DFT results

Within Boltzmann equation in r2SCAN, Ba₅Bi₃O (space group #69) (temperature: 300) is found to have an isotropic average of the lattice thermal conductivity tensor at 300 K (Boltzmann transport, r2SCAN meta-GGA) of 0.50 W/(m K), a lattice thermal conductivity along the least conductive direction at 300 K (r2SCAN) of 0.44 W/(m K), a r2SCAN anisotropy ratio (max/min) of the lattice thermal conductivity κ_L at 300 K of 1.28, a mean phonon Γ/ω (r2SCAN, 300 K) of 3.6 % and a relative coherence contribution to the lattice thermal conductivity at 300 K (BTE, r2SCAN) of 22.59 %.
CuBe₂GaS₄ (space group #82) (temperature: 300) was studied in Boltzmann equation in r2SCAN, where its isotropic average of the lattice thermal conductivity tensor at 300 K (Boltzmann transport, r2SCAN meta-GGA) equals 16.21 W/(m K), its lattice thermal conductivity along the least conductive direction at 300 K (r2SCAN) equals 16.19 W/(m K), its r2SCAN anisotropy ratio (max/min) of the lattice thermal conductivity κ_L at 300 K equals 1, its mean phonon Γ/ω (r2SCAN, 300 K) equals 0.9 % and its relative coherence contribution to the lattice thermal conductivity at 300 K (BTE, r2SCAN) equals 0.58 %.
ZnBeTe₂ (space group #122) (temperature: 300) was studied in Boltzmann equation in r2SCAN+rVV10, where its isotropic average of the lattice thermal conductivity tensor at 300 K (Boltzmann transport, r2SCAN meta-GGA) equals 16.73 W/(m K), its lattice thermal conductivity along the least conductive direction at 300 K (BTE, r2SCAN) equals 15.85 W/(m K), its κ_L anisotropy (max/min) at 300 K from the r²SCAN phonon BTE equals 1.08, its mean relative spectral width of the phonon modes at 300 K from Boltzmann transport theory at the r²SCAN level equals 0.51 % and its relative coherence contribution to the lattice thermal conductivity at 300 K (BTE, r2SCAN) equals 0.86 %.
Within Boltzmann equation in r2SCAN, BaTi₂Nb₂O₆ (space group #139) (temperature: 300) (remark: without scattering by electrons; metallic, and in good metals electrons carry most of the heat; the lattice part leaves out scattering by electrons, so may be too high) is found to have an isotropic average of the lattice thermal conductivity tensor at 300 K (Boltzmann transport, r2SCAN meta-GGA) of 6.91 W/(m K), a lattice thermal conductivity along the least conductive direction at 300 K (r2SCAN) of 5.08 W/(m K) and a r2SCAN anisotropy ratio (max/min) of the lattice thermal conductivity κ_L at 300 K of 1.54.
Within Boltzmann equation in r2SCAN, CuMnGaS₃ (space group #122) (temperature: 300) (remark: without scattering by spins) is found to have an isotropic average of the lattice thermal conductivity tensor at 300 K (Boltzmann transport, r2SCAN meta-GGA) of 7.08 W/(m K), a lattice thermal conductivity along the least conductive direction at 300 K (BTE, r2SCAN) of 5.76 W/(m K) and a κ_L anisotropy (max/min) at 300 K from the r²SCAN phonon BTE of 1.34.
Within Boltzmann equation in r2SCAN+rVV10, ordered ZnTe₀.₅S₀.₅ (space group #122) (temperature: 300) is found to have an isotropic average of the lattice thermal conductivity tensor at 300 K (Boltzmann transport, r2SCAN meta-GGA) of 14.01 W/(m K), a lattice thermal conductivity along the least conductive direction at 300 K (BTE, r2SCAN) of 14.00 W/(m K), a κ_L anisotropy (max/min) at 300 K from the r²SCAN phonon BTE of 1.00, a mean relative spectral width of the phonon modes at 300 K from Boltzmann transport theory at the r²SCAN level of 1.33 % and a relative coherence contribution to the lattice thermal conductivity at 300 K (BTE, r2SCAN) of 1.00 %.
Within Boltzmann equation in r2SCAN, ZnIn2SnP4 (space group I-4) (temperature: 300) is found to have an isotropic average of the lattice thermal conductivity tensor at 300 K (Boltzmann transport, r2SCAN meta-GGA) of 39.75 W/(m K), a lattice thermal conductivity along the least conductive direction at 300 K (BTE, r2SCAN) of 38.22 W/(m K), a κ_L anisotropy (max/min) at 300 K from the r²SCAN phonon BTE of 1.06, a mean relative spectral width of the phonon modes at 300 K from Boltzmann transport theory at the r²SCAN level of 0.33 % and a relative coherence contribution to the lattice thermal conductivity at 300 K (BTE, r2SCAN) of 0.14 %.
MgIn2S4 (space group P4122) (temperature: 300) was studied in Boltzmann equation in r2SCAN+rVV10, where its isotropic average of the lattice thermal conductivity tensor at 300 K (Boltzmann transport, r2SCAN meta-GGA) equals 5.64 W/(m K), its lattice thermal conductivity along the least conductive direction at 300 K (BTE, r2SCAN) equals 5.37 W/(m K), its κ_L anisotropy (max/min) at 300 K from the r²SCAN phonon BTE equals 1.15, its mode-averaged phonon linewidth normalized by frequency at 300 K in r2SCAN with van der Waals corrections equals 1.8 % and its relative coherence contribution to the lattice thermal conductivity at 300 K (BTE, r2SCAN) equals 5.21 %.
BaSrCeZrO₆ (space group #4) (temperature: 300) was studied in Boltzmann equation in r2SCAN, where its isotropic average of the lattice thermal conductivity tensor at 300 K (Boltzmann transport, r2SCAN meta-GGA) equals 2.00 W/(m K), its lattice thermal conductivity along the least conductive direction at 300 K (BTE, r2SCAN) equals 1.97 W/(m K), its κ_L anisotropy (max/min) at 300 K from the r²SCAN phonon BTE equals 1.02, its mean phonon Γ/ω (r2SCAN, 300 K) equals 4.5 % and its relative coherence contribution to the lattice thermal conductivity at 300 K (BTE, r2SCAN) equals 26.59 %.
ScInS₃ (space group #70) (temperature: 300) was studied in Boltzmann equation in r2SCAN, where its isotropic average of the lattice thermal conductivity tensor at 300 K (Boltzmann transport, r2SCAN meta-GGA) equals 2.20 W/(m K), its lattice thermal conductivity along the least conductive direction at 300 K (BTE, r2SCAN) equals 1.63 W/(m K), its κ_L anisotropy (max/min) at 300 K from the r²SCAN phonon BTE equals 1.65, its mean phonon Γ/ω (r2SCAN, 300 K) equals 3.7 % and its off-diagonal share of κ_lat at 300 K with the r2SCAN meta-GGA equals 14.58 %.
Within Boltzmann equation in r2SCAN, wurtz-stannite Cu₂MgSiSe₄ is found to have an isotropic average of the lattice thermal conductivity tensor at 300 K (Boltzmann transport, r2SCAN meta-GGA) of 3.52 W/(m K), a lattice thermal conductivity along the least conductive direction at 300 K (BTE, r2SCAN) of 3.08 W/(m K), a κ_L anisotropy (max/min) at 300 K from the r²SCAN phonon BTE of 1.21, a mean relative spectral width of the phonon modes at 300 K from Boltzmann transport theory at the r²SCAN level of 2.35 % and a relative coherence contribution to the lattice thermal conductivity at 300 K (BTE, r2SCAN) of 3.63 %.
Cu₂BeSnS₄ (space group #82) (temperature: 300) was studied in Boltzmann equation in r2SCAN, where its isotropic average of the lattice thermal conductivity tensor at 300 K (Boltzmann transport, r2SCAN meta-GGA) equals 6.94 W/(m K), its lattice thermal conductivity along the least conductive direction at 300 K (BTE, r2SCAN) equals 6.91 W/(m K), its κ_L anisotropy (max/min) at 300 K from the r²SCAN phonon BTE equals 1.01, its mean relative spectral width of the phonon modes at 300 K from Boltzmann transport theory at the r²SCAN level equals 2.35 % and its relative coherence contribution to the lattice thermal conductivity at 300 K (BTE, r2SCAN) equals 1.80 %.
Within Boltzmann equation in r2SCAN, GdAgTe2 (space group P-421m) (temperature: 300, grain: 20) (remark: without scattering by spins) is found to have an isotropic average of the lattice thermal conductivity tensor at 300 K (Boltzmann transport, r2SCAN meta-GGA) of 0.98 W/(m K), a lattice thermal conductivity along the least conductive direction at 300 K (BTE, r2SCAN) of 0.97 W/(m K), a κ_L anisotropy (max/min) at 300 K from the r²SCAN phonon BTE of 1.01 and an average lattice thermal conductivity at 300 K for a grain size of 20 nm (r2SCAN) of 0.548 W/(m K).
Cu₂SnSe₂S (space group #9) (temperature: 300) was studied in Boltzmann equation in r2SCAN (remark: without scattering by electrons), where its isotropic average of the lattice thermal conductivity tensor at 300 K (Boltzmann transport, r2SCAN meta-GGA) equals 6.31 W/(m K), its lattice thermal conductivity along the least conductive direction at 300 K (BTE, r2SCAN) equals 6.02 W/(m K) and its κ_L anisotropy (max/min) at 300 K from the r²SCAN phonon BTE equals 1.12.
Within Boltzmann equation in r2SCAN, AlTa₂O₆ (space group #14) (temperature: 300) is found to have an isotropic average of the lattice thermal conductivity tensor at 300 K (Boltzmann transport, r2SCAN meta-GGA) of 8.69 W/(m K), a lattice thermal conductivity along the least conductive direction at 300 K (BTE, r2SCAN) of 8.48 W/(m K), a κ_L anisotropy (max/min) at 300 K from the r²SCAN phonon BTE of 1.05, a mean phonon Γ/ω (r2SCAN, 300 K) of 1.5 % and a relative coherence contribution to the lattice thermal conductivity at 300 K (BTE, r2SCAN) of 7.36 %.
Within Boltzmann equation in r2SCAN+D4, Bi₈Te₃ (space group #166) (remark: without scattering by electrons; metallic, and in good metals electrons carry most of the heat; the lattice part leaves out scattering by electrons, so may be too high) is found to have an isotropic average of the lattice thermal conductivity tensor at 300 K (Boltzmann transport, r2SCAN meta-GGA) of 1.49 W/(m K).